{"compound": "thermal ALD, Ni(iPr-dad)2 → HCOOH, Ni on Ni(111)", "system": "doses: 10 Pa for 2 s then 100 Pa for 10 s, with 5 s purges, iPr-dad: 1,4-diisopropyl-1,4-diazabutadiene", "method": "a mean-field microkinetic model on optB88-vdW//rev-vdW-DF2 (worse than guessing on published processes)", "remark": "this model missed its lab check; the model has no sink for the precursor's carbon, so any that stays limits growth; no sign that the precursor is stable", "ALD window upper limit (scan range 50–400 °C) [°C]": 400}
{"compound": "thermal ALD of Ir on Ir(100) using CpIr(C2H4)2 and N₂H₄", "system": "doses: 10 Pa for 2 s then 100 Pa for 10 s, with 5 s purges", "method": "a mean-field microkinetic model on r²SCAN+rVV10//rev-vdW-DF2 (worse than guessing on published processes)", "remark": "this model missed its lab check; the model has no sink for the precursor's carbon, so any that stays limits growth; no sign that the precursor is stable", "ALD window upper limit (scan range 50–400 °C) [°C]": 400}